DFT results

tricalcium aluminate [#139]; DFT-LDA; CBM effective mass 0.56 m₀
Ti4Pt4Sn3Si [#38]; rev-vdW-DF2 (remark: doubtful); CBM effective mass 0.62 m₀
Lu2Sc3AgSe8 [#160]; GGA-PBEsol; CBM effective mass 0.49 m₀
CaAg2SiS4 [#23]; r²SCAN; CBM effective mass 0.29 m₀
Ba4N2HBr [#166]; GGA-PBEsol; CBM effective mass 0.72 m₀
GaPTe2Se2 [#1]; r²SCAN; CBM effective mass 0.64 m₀
Ba2MgAl2As4 [#12]; HLE17; CBM effective mass 0.37 m₀
Mg2Ga2Se3Te2 [#164]; rev-vdW-DF2; CBM effective mass 0.26 m₀
Hf2SnS4Se2 [#8]; r2SCAN+D3(BJ); CBM effective mass 0.56 m₀
LaTlS2 [R-3m]; WC; CBM effective mass 0.92 m₀
BeCdSi2P4 [#82]; GGA-PBEsol; CBM effective mass 0.34 m₀
CaTl2Br4 [C2/m]; GGA-PBEsol; CBM effective mass 0.51 m₀
Hg3Al3S3IBr2 [#157]; optB88-vdW; CBM effective mass 0.26 m₀
Mg3Ge2CN6 [#12]; GGA-PBEsol (remark: doubtful: it relaxed to a cell whose proportions differ from the given one's by over 8%); CBM effective mass 0.49 m₀
CdGa2SiO6 [#146]; HLE16; CBM effective mass 0.31 m₀
Rb2CdCl2Br2 [#139]; GGA-PBEsol; CBM effective mass 0.44 m₀